DFT results

Formula	Space group	Case	Functional	Result
tetragonal NaP (sodium monophosphide)	P4/mmm, tetragonal	-	DFT (PBEsol)	ΔE_f -0.09 eV atom⁻¹
orthorhombic Cu2O8SSe	Amm2, orthorhombic	biaxially strained by -3% in the (001) plane, cell otherwise fixed	DFT (PBE)	largest local spin magnetic moment μ_spin 0.788 Bohr magnetons
orthorhombic Ge2O8SiSn	Cmmm, orthorhombic	-	DFT (PBE)	theoretical smallest direct gap 1.812 eV
AgCuAuSn	F-43m	-	WC	ΔE_f 0.04 eV atom⁻¹